formula	case	method	lowest Wiberg bond order from Si to the ligand's carboxyl O	highest Wiberg bond order from Si to the ligand's carboxyl O	Wiberg bond order from Si to hydroxide	Wiberg bond order from Si to water
aqueous [Si(C3H2O4)2(OH)(H2O)]⁻	octahedral, singlet, ligand bound by 4 carboxyl O; ligand, in any protonation state: malonate	ωB97M-V/SMD//B3LYP-D4 with no outer waters	0.50	0.52	0.65	0.35